First-principles data

slab model of the monoclinic Hf0.5Zr0.5O2 (-101) surface (P21/c, free-standing, 6 cation layers), plane-by-plane Hf/Zr ordering, uncovered surfaces / one-shot HSE06 on r2SCAN+rVV10 orbitals and geometries (remark: this method missed its lab check; the k-mesh can miss a band edge) / average bulk-referenced IP of the two surfaces: 7.53 eV
freestanding (100)-oriented brookite (Pbca) TiO2 film 6 cation layers thick, clean surfaces, biaxial strain ε = +2%, indices of the 9.2 × 5.4 × 5.1 Å bulk cell / one-shot HSE06 on r2SCAN+rVV10 orbitals and geometries (remark: not checked against measurements; the k-mesh can miss a band edge) / average ionization potential of the two surfaces: 8.82 eV
freestanding (110)-oriented cubic Fm-3m ZrO2 thin film with a thickness of 3 cation layers, pristine surface, fixed symmetry / HSE06 on r2SCAN+rVV10 geometries (remark: not checked against measurements; keeps its phase only while its symmetry is held; the k-mesh can miss a band edge) / average ionization potential of the two surfaces: 5.09 eV / average electron affinity (EA) of the top and bottom surfaces: 1.50 eV / theoretical band-gap energy (counting any surface states): 3.59 eV
freestanding (110)-oriented tetragonal HfO2 (P42/nmc) thin film with a thickness of 6 cation layers, clean surfaces, biaxial strain ε = -1.5%, indices of the 3.6 × 3.6 × 5.2 Å bulk cell / HSE06 on r2SCAN+rVV10 geometries (remark: this method missed its lab check; it may have no barrier to the lower form; only metastable; the k-mesh can miss a band edge) / average bulk-referenced IP of the two surfaces: 9.14 eV